We ran r2SCAN+rVV10 on LiMn3Cl8 (C2/m) and found that its formation energy is -1.65 eV/atom. When tetragonal InAlBi$_{2}$ (110) (I-42d, #122) is calculated with DFT-r2SCAN, the ionization potential is 4.39 eV. We ran phonons alone in r2SCAN, at 300 K on Zr3GaN (Cmcm) and found that its mean free path of electrons at 300 K in r2SCAN, with any correction for spin-orbit coupling is 4.7 nm and its phonon-limited resistivity at 300 K is 33.33 μΩ cm. When CdSiN2 (Pna21) is calculated with DFT-r2SCAN, the shear modulus is 97 GPa and the Young's modulus is 248 GPa. We ran anisotropic Eliashberg theory in r2SCAN on trigonal Zr$_{6}$ON (P-31c, #163) and found that its superconducting temperature by anisotropic Eliashberg theory in r2SCAN is 0.0 K. We ran DFT-r2SCAN on tetragonal Li$_{2}$EuSiSe$_{4}$ (I-42m, #121) and found that its bulk modulus is 39 GPa. We ran DFT-HSE06 on Li2Ca3Zn2P4 (C2/m) and found that its computed least direct gap is 1.79 eV. When orthorhombic CuNiSbS$_{3}$ (P2$_{1}$2$_{1}$2$_{1}$, #19) (temperature: 600, carriers: electrons, doping: 19) is calculated with phonons at Γ and the response to a field (r2SCAN+rVV10), the static permittivity, as AMSET was given it is 28.2 and the polar phonon's effective energy is 16 meV. We ran r2SCAN+rVV10 on cubic ZnCo$_{2}$S$_{4}$ (Fd-3m, #227) and found that its formation energy is -0.66 eV/atom. When orthorhombic HfSeI (Pmmn, #59) is calculated with rev-vdW-DF2, the volume is 27.8 Å³/atom. We ran DFT-r2SCAN on KBa2Nb3O9 (P-3m1) (wavelength: 1000, thickness: 10) and found that its redness a* is 46, its yellowness b* is -15, its chroma C* is 48, its share of sunlight that a flat surface absorbs is 46 %, its transmittance of daylight through a film 10 nm thick is 98 % and its width of the hyperbolic range of photon energy is 0.00 eV. When cubic NbMo$_{7}$ (Fm-3m, #225) is calculated with DFT-r2SCAN, the formation energy is 0.49 eV/atom.